{"formula": "GaSb", "sg": "F-43m", "case": "constant hydrostatic P = 8 GPa, tension ∥ [111], other σij relaxed, σ and ε referenced to the state under P alone", "xc": "r²SCAN", "lowest normal-mode frequency of a small supercell at tensile strain ε = 17.5% (centre-of-mass translations omitted, negative for an unstable mode) [THz]": 0.86}
{"formula": "Pt2Si", "sg": "I4/mmm", "case": "under uniaxial tension along [001], all other stress components relaxed", "xc": "r²SCAN", "remark": "past the first instability in r2SCAN", "lowest normal-mode frequency of a small supercell at tensile strain ε = 17.5% (centre-of-mass translations omitted, negative for an unstable mode) [THz]": -0.58, "lowest normal-mode frequency of a small supercell at tensile strain ε = 20% (centre-of-mass translations omitted, negative for an unstable mode) [THz]": -1.47, "lowest normal-mode frequency of a small supercell at tensile strain ε = 32.5% (centre-of-mass translations omitted, negative for an unstable mode) [THz]": -3.07}
{"formula": "Ni", "sg": "Fm-3m", "case": "under (001)[110] shear, all other stress components relaxed", "xc": "GGA-PBEsol", "remark": "past the first instability in PBEsol", "lowest phonon frequency at 17.5% shear strain (small-supercell wavevectors, translational modes excluded, negative if imaginary) [THz]": -1.26, "lowest phonon frequency at 21% shear strain (small-supercell wavevectors, translational modes excluded, negative if imaginary) [THz]": -2.45}
{"formula": "TaAl3", "sg": "I4/mmm", "case": "D022 lattice held at a constant hydrostatic pressure of 8 GPa and strained in tension along [100], other stresses relaxed, stress and strain counted from the state at pressure", "xc": "r²SCAN", "remark": "past the first instability in r2SCAN", "lowest normal-mode frequency of a small supercell at tensile strain ε = 13.8% (centre-of-mass translations omitted, negative for an unstable mode) [THz]": -0.81}